With PBEsol+DMFT, we obtain for RuIr3O8 [R-3] a maximum dynamically screened moment of a d shell in the paramagnetic state of 0.397 μB and a largest instantaneous d-shell magnetic moment of 1.508 μB. Calculations on the (101) surface of CaSc4Ni5 [P4/mmm] (12.4 Å film) with BEEF-vdW yield a density of states within about 0.2 eV of the Fermi energy of 0.744 states/eV per atom. With BEEF-vdW, we obtain for a neutral missing Zn atom (VZn) (site 2 of 4) in trigonal Zn8AgMg3 [No. 156] (36-atom cell, from the pure elements) a defect formation energy of 0.31 eV. Calculations on substitutional Cd on the Mg site (CdMg) in tetragonal CuIrMg4 [No. 97] (1 in 32) with MACE-MPA-0 (machine-learned potential) yield a ΔE_sub of 0.27 eV. Calculations on Se substituting for Te (site 1 of 2) in Y8Bi3SbTe4 [R-3m] (1 in 8) with DFT (LDA) yield a density of states within about 0.4 eV of the Fermi energy of 0.423 states/eV per atom. With DFT-PBEsol, we obtain for the (010) surface of AlSb [Cm] (4.8 Å film) a mean nearest-neighbour (NN) spacing of 2.674 angstrom, a film thickness (nucleus to nucleus) of 2.886 angstrom and a shortest interatomic distance of 2.552 angstrom. Calculations on a (11-20)-oriented surface of trigonal CdTlAsBr6 [No. 149] (3.5 Å film) with DFT (LDA) yield a conduction band minimum below the vacuum level of 4.52 eV. Calculations on HfZr3S6Se2 [Cm] with r²SCAN+D3(BJ) yield an a-axis length of 24.67 angstrom, a lattice parameter b of 3.689 angstrom, a unit-cell parameter c of 6.384 angstrom and a conventional unit-cell parameter β of 104.9 deg. With HSEsol, we obtain for Hf2Sb [I4/mmm] a calculated band gap of 0.00 eV. Calculations on a nanosheet of AgScP2Se6 with DFT-r2SCAN yield an a-axis length of 6.503 angstrom and a z_max − z_min of the atomic positions of 3.504 angstrom. Calculations on the (110) surface of ScZr4Cu [P4/mmm] (6.7 Å film) with DFT-r2SCAN yield a calculated band gap of 0.00 eV. Calculations on substitutional Al on the Ga site (AlGa) in orthorhombic GaRu2Y5 [No. 69] (1 in 4) with r²SCAN+rVV10 yield a density of states within about 0.4 eV of the Fermi energy of 0.717 states/eV per atom. Calculations on a thin (100)-oriented layer of In8Se (about 11 Å thick, with Ga for the outermost In) with DFT-PBEsol yield a mean nearest-neighbour (NN) spacing of 3.003 angstrom, a z_max − z_min of the atomic positions of 8.719 angstrom and a substituent–host nearest-neighbor distance in the film of 2.785 angstrom. With DFT (LDA), we obtain for a neutral Ag antisite on the Pt site (AgPt) (6-fold site) in trigonal AgPt2Se3 [No. 164] (36-atom cell, from the pure elements) (remark: doubtful: it includes the strain energy of another functional's geometry) a defect formation energy of 0.67 eV. With DFT (LDA), we obtain for substitutional As on the S site (AsS) (next to 1 Mn and 2 Ti) in monoclinic MnTiS4 [No. 10] (1 in 24) a density of states within about 0.4 eV of the Fermi energy of 0.412 states/eV per atom, a spin polarization near the Fermi level of -23.70 %, a total spin moment m_s of the cell of 15.92 μB and a largest atomic spin magnetic moment of 2.626 μB. Calculations on monoclinic ScAs3S6 [No. 11] with r²SCAN+D3(BJ) yield an a-axis length of 10.90 angstrom, a lattice parameter b of 3.527 angstrom and a unit-cell parameter c of 11.36 angstrom. With PET-OMAD-S (machine-learned potential), we obtain for Hf3ZrPt4Pd8 [I4/mmm] a S-wave velocity of the polycrystalline material of 2.534 km s⁻¹ and a Debye temperature from elastic wave velocities of 336.8 K. Calculations on Ru substituting for Ta in KTaO3 [Pm-3m] (1 in 8) with DFT-PBEsol yield a total spin moment m_s of the cell of 3 μB and a largest atomic spin magnetic moment of 1.514 μB. Calculations on rhombohedral In2Zn2Mg2Sr [No. 166] with DFT-PBEsol yield a C33 of 69.64 GPa, a C44 of 27.34 GPa, an isotropic Poisson ratio (VRH) of 0.209, a polycrystalline P-wave velocity of 4.162 km s⁻¹, a S-wave velocity of the polycrystalline material of 2.525 km s⁻¹ and a Debye temperature from elastic wave velocities of 289.7 K. With r²SCAN+D3(BJ)-ATM, we obtain for a (11-20)-oriented surface of trigonal Y3Sb2Se [No. 164] (6.4 Å film) (remark: doubtful: it includes the strain energy of another functional's geometry) a surface energy per unit area of 1.23 J/m^2. With DFT-PBEsol, we obtain for a (11-20)-oriented surface of hexagonal ordered K2Mg0.5Cd0.5Sn [No. 187] (10.4 Å film) a surface energy per unit area of 0.35 J/m^2. Calculations on monoclinic Sn2NiSr [No. 11] with DFT-r2SCAN yield a calculated band gap of 0.00 eV. Calculations on a (010)-oriented surface of monoclinic Sn2Si5C [No. 8] (3.9 Å film) with DFT (LDA) (remark: doubtful: it includes the strain energy of another functional's geometry) yield a surface energy per unit area of 0.99 J/m^2. With SevenNet-0 (machine-learned potential), we obtain for cubic Co6BSn2 [No. 225] a Voigt–Reuss–Hill shear modulus of 51.11 GPa, a VRH Young's modulus of 141.1 GPa, a C11 of 261.3 GPa, a C12 of 164.3 GPa, a C44 of 52.92 GPa and an isotropic Poisson ratio (VRH) of 0.380. Calculations on a (100)-oriented surface of orthorhombic Mn4YSi2 [No. 65] (9.6 Å film) with HISS yield a calculated band gap of 0.00 eV. Calculations on a neutral missing Se atom (VSe) (next to 3 Cd and 1 Mg) in monoclinic ordered Mg0.5Cd0.5Se0.75Te0.25 [No. 8] (32-atom cell) with GAM yield a calculated width of the largest electronic gap close to E_F of 1.434 eV and a calculated HOMO-LUMO energy gap ΔE_HL of 1.434 eV. Calculations on a neutral Si antisite on the Ge site (SiGe) (site 5 of 5) in monoclinic ordered Ge0.75Si0.25 [No. 5] (24-atom cell, Ge-rich) with MS1 (remark: doubtful: it includes the strain energy of another functional's geometry) yield a defect formation energy of -0.64 eV. Calculations on a (100)-oriented surface of orthorhombic Pt5Ti [No. 65] (5.8 Å film) with DFT-r2SCAN yield a mean nearest-neighbour (NN) spacing of 2.675 angstrom, a film thickness (nucleus to nucleus) of 3.816 angstrom and a shortest interatomic distance of 2.637 angstrom. With DFT-HSE06, we obtain for a neutral Ga vacancy (site 3 of 3) in Y2Pt3ZnGa4 [P-4m2] (30-atom cell) a density of states within about 0.4 eV of the Fermi energy of 0.410 states/eV per atom. Calculations on a neutral missing K atom (VK) (site 2 of 2) in monoclinic SnCaK2O4 [No. 10] (32-atom cell) with DFT (LDA) yield a calculated width of the largest electronic gap close to E_F of 1.976 eV and a calculated HOMO-LUMO energy gap ΔE_HL of 0.000 eV. With DFT-r2SCAN, we obtain for the (010) surface of Nb2TiC3 [C2/m] (4.7 Å film) a surface energy per unit area of 3.54 J/m^2. Calculations on a neutral missing La atom (VLa) in tetragonal Ni4La2MgGe3 [No. 115] (30-atom cell) with DFT-HSE06 yield a density of states within about 0.4 eV of the Fermi energy of 0.490 states/eV per atom.